Calculated properties

Compound & Space group & System & Method & Remark & Result \\
\hline
Ti-Ru compound Ti₃Ru & Immm, orthorhombic & - & HSE06 & - & density of states within about 0.2 eV of the Fermi level 0.761 states/eV per atom; mean Fermi velocity 3.209 10⁵ m/s \\
Ta-Zn compound TaZn₃ & P6₃/mmc, hexagonal & (0001) surface, 20.0 Å thin film & optB86b-vdW & doubtful: it includes the strain energy of another functional's geometry & surface energy 2.0 J/m² \\
GaIn3N3As & Pm & - & r2SCAN+rVV10 & - & volume 17 Å³ per atom \\
Ba-Ga-Al compound BaGaAl & P6̄m2, hexagonal & - & PBEsol & without LO-TO splitting & highest zone-center phonon frequency 268 cm⁻¹ \\
Cr3Si-type AlMo₃ & - & - & optB88-vdW & - & density of states within about 0.4 eV of the Fermi level 0.452 states/eV per atom \\
sodium lanthanum tantalum oxide (NaLa₂TaO₆) & R3, rhombohedral & sulfur replacing oxygen (SO) (site 1 of 2), 1/24 substitution & HSE06 & doubtful: the cell isn't fully relaxed & substitution energy 3.2 eV \\
Ti-Ta-Co-Al compound TiTaCo₂Al₄ & Pmm2, orthorhombic & neutral titanium monovacancy (VTi), 32-site supercell, all Δμ = 0 relative to the elemental phases & optB86b-vdW & doubtful: it includes the strain energy of another functional's geometry & formation energy 3.3 eV \\
Hf2CrRh & P4/mmm & (110) surface, 9.0 Å film & HSE06 & - & density of states within about 0.2 eV of the Fermi level 0.505 states/eV per atom; spin polarisation near the Fermi level -47.59 %; largest spin moment on one atom 3.662 μB \\